With HSE06 on r2SCAN+rVV10 geometries, we obtain for (Ca, V)-codoped AlN in the rocksalt structure (16.7% and 8.33% of cation sites, respectively) (stress-free, Al$_{36}$Ca$_{8}$V$_{4}$N$_{48}$ SQS supercell, one configuration) (remark: not checked against measurements) a valence band edge relative to the wurtzite VBM, with levels aligned at the anions of -0.16 eV and a conduction band minimum relative to that of the wurtzite phase, anion-aligned of 0.06 eV.
With HSE06 on r2SCAN+rVV10 geometries, we obtain for ZnO with 25% cation-site Be doping in the layered-hexagonal (h-BN-type) phase, layers held planar (stress-free, Zn$_{36}$Be$_{12}$O$_{48}$ SQS supercell, one configuration) (remark: not checked against measurements) a valence band edge relative to the wurtzite VBM, with levels aligned at the anions of 0.04 eV and a conduction band minimum relative to that of the wurtzite phase, anion-aligned of -0.02 eV.